Computed values

| Formula | Space group | Method | Result |
|---|---|---|---|
| PdLiF₅ | C2/c | r2SCAN shifted to the HSE06 gap | refractive index at 589 nm (perpendicular to the bc plane) 1.78; refractive index at 589 nm (along b) 1.78; refractive index at 589 nm (along c) 1.93 |
| C₃₀H₂₆F₈N₄O₂ | P1̄ | r2SCAN+rVV10 shifted to the HSE06 gap | refractive index at 589 nm (at 26° from a) 1.58; refractive index at 589 nm (at 40° from b) 1.82; refractive index at 589 nm (at 50° from b) 2.06 |
| Cs2Se5 | C2/m | r2SCAN+rVV10 shifted to the HSE06 gap | refractive index at 589 nm (nearly perpendicular to the bc plane) 2.82; refractive index at 589 nm (along b) 4.09; refractive index at 589 nm (at 7° from c) 4.19 |
| RhFe₃Zn₂O₈ | R3̄m | r2SCAN+U shifted to the HSE06 gap | refractive index at 589 nm (across c) 2.34; refractive index at 589 nm (along c) 2.48 |
| PuRb₂I₆ | P1̄ | r2SCAN+rVV10 shifted to the HSE06 gap | refractive index at 589 nm (at 10° from b) 1.72; refractive index at 589 nm (at 38° from c) 2.16; refractive index at 589 nm (at 4° from a) 2.39 |
| Na₂HPO₄·H₂O | P1̄ | r2SCAN shifted to the HSE06 gap | refractive index at 589 nm (at 31° from a) 1.50; refractive index at 589 nm (at 42° from b) 1.52; refractive index at 589 nm (at 50° from b) 1.54 |
| Bi(TeO3)F | Pca21 | r2SCAN shifted to the HSE06 gap with spin–orbit coupling | refractive index at 589 nm (along a) 2.28; refractive index at 589 nm (along b) 2.28; refractive index at 589 nm (along c) 2.18 |
| InCu₂KCl₆ | R3̄ | r2SCAN+rVV10 shifted to the HSE06 gap | refractive index at 589 nm (across c) 1.94; refractive index at 589 nm (along c) 1.74 |